Computed values

Crystal	Space group	Case	Theory	Remark	Result
K₄Sb₂Zn	R3̄m, #166	copper at the zinc position, sublattice concentration 1/4	r²SCAN	-	net spin moment of the cell 1 μB; largest spin moment on one atom 0.116 μB
fergusonite LuNbO₄	-	manganese at the niobium position, Mn doping level: 25%	r²SCAN	-	net spin moment of the cell 2 μB; largest spin moment on one atom 1.617 μB
C₃N	Cmmm, #65	sulfur at the nitrogen position, S doping level: 12.5%	DFT-LDA	doubtful: the moment doesn't fit the electron count, so bands are partly filled on this k-mesh	net spin moment of the cell 0.875 μB; largest spin moment on one atom 0.497 μB
Ge3Si3N8	P3	neutral N vacancy (site 6 of 8), 28-atom cell	GGA-PBEsol	doubtful: the moment doesn't fit the electron count, so bands are partly filled on this k-mesh	net spin moment of the cell 0.556 μB; largest spin moment on one atom 0.055 μB
CoPO4	Pnma	Ni substituting for Co, 12.5% Ni	GGA-PBEsol	not the ground state; doubtful: the cell isn't fully relaxed	net spin moment of the cell 26.71 μB; largest spin moment on one atom 2.861 μB
ordered Sc₀.₄In₀.₆N	R3m, #160	neutral scandium monovacancy (site 2 of 2), simulation box of 30 atoms	r²SCAN+D3(BJ)-ATM	-	net spin moment of the cell 3 μB; largest spin moment on one atom 0.729 μB
HfTi2O6	P1	neutral O vacancy (site 1 of 6), 36-atom cell	r²SCAN	doubtful: two programs disagree under PBEsol	net spin moment of the cell 2 μB
AsGaIn₂P₂	Pm, #6	neutral indium monovacancy (site 1 of 4), simulation box of 24 atoms	GGA-PBEsol	doubtful	net spin moment of the cell 0.220 μB; largest spin moment on one atom 0.071 μB
SiAs2	-	neutral As vacancy (site 3 of 4) in a sheet, 48-atom cell	r²SCAN+rVV10	-	net spin moment of the cell 1 μB; largest spin moment on one atom 0.198 μB
Cu₂Se₄SiZn	I4̄2m, #121	indium at the zinc position, sublattice concentration 1/4	CAM-B3LYP	doubtful	net spin moment of the cell 0.000 μB; largest spin moment on one atom 0.000 μB
As₄Ba₃Si₂	C2/c, #15	lead at the arsenic position (next to 2 Si), sublattice concentration 1/16	r²SCAN	-	net spin moment of the cell 1 μB; largest spin moment on one atom 0.225 μB
SnS2	Fd-3m	Fe substituting for Sn, 25% Fe	BEEF-vdW	-	net spin moment of the cell 2 μB; largest spin moment on one atom 1.812 μB
Cr₂K₂O₈Sr	R3̄m, #166	neutral chromium monovacancy, simulation box of 26 atoms	r²SCAN+rVV10	doubtful: the cell's symmetry or starting geometry may have kept it from a lower structure	net spin moment of the cell 6 μB; largest spin moment on one atom 1.504 μB
KPO2H2	C2/c	Ge substituting for P, 1 in 4	GGA-PBEsol	-	net spin moment of the cell 1 μB; largest spin moment on one atom 0.240 μB
Al₄GaIn₃P₈	Pm, #6	neutral phosphorus monovacancy (site 2 of 8), simulation box of 32 atoms	SOGGA11	doubtful	net spin moment of the cell 0.069 μB; largest spin moment on one atom 0.005 μB
ZnTiSiO5	Cc	Sb substituting for Si, 1 in 4	DFT-LDA	-	net spin moment of the cell 1 μB; largest spin moment on one atom 0.201 μB
Br₆Rb₂Te	I4/m, #87	selenium at the bromine position (1-fold site), sublattice concentration 1/24	r²SCAN	-	net spin moment of the cell 1 μB; largest spin moment on one atom 0.203 μB
Li2CrCl4	C2/c	Cd substituting for Li (6-fold site), 1 in 8	LAK	not the ground state	net spin moment of the cell 17 μB; largest spin moment on one atom 4.010 μB
BeTe	F4̄3m, #216	cobalt at the beryllium position, sublattice concentration 1/16	PBEsol+U	-	net spin moment of the cell 2.998 μB; largest spin moment on one atom 2.528 μB
HfLa₂O₅	C2/c, #15	chlorine at the oxygen position (site 1 of 3), Cl doping level: 2.5%	TM	-	net spin moment of the cell 1 μB; largest spin moment on one atom 0.099 μB
Bi₂KMg₂Na	P4mm, #99	neutral magnesium monovacancy, simulation box of 24 atoms	HSE	doubtful	net spin moment of the cell 0.000 μB
ClHMnO	Cmc2₁, #36	aluminum at the manganese position, sublattice concentration 1/8	r²SCAN+rVV10	-	net spin moment of the cell 4 μB; largest spin moment on one atom 4.376 μB
LiNbO₆Sr₃	R3̄c, #167	platinum at the lithium position, sublattice concentration 1/4	GGA-PBEsol	-	net spin moment of the cell 1 μB; largest spin moment on one atom 0.451 μB
La₂LuO₉Y₃	P3m1, #156	neutral lanthanum monovacancy (site 1 of 2), simulation box of 45 atoms	GGA-PBEsol	-	net spin moment of the cell 3 μB; largest spin moment on one atom 0.420 μB